DFT results

Cr23C6-type Fe23B6, C replacing B, on 1 of 6 sublattice sites by PBEsol → cell length a 10.43 angstrom, average bond length at the dopant site (8 nearest neighbors) 2.052 angstrom, per-atom volume change ΔV/V0 -0.538 %
Ag2Cu5 (I4/mmm) by EAM (force field) → softest optical mode frequency at q = 0 (negative if unstable) 66.58 cm-1
MnP-type PtSi, Pd replacing Si, on 1 of 16 sublattice sites by MACE-MPA-0 (machine-learned potential) → substitutional energy 0.57 eV
K2Na2HgAs2 (R-3m), (0001) surface plane, film 9.4 angstroms in thickness by r2SCAN → electron affinity 1.02 eV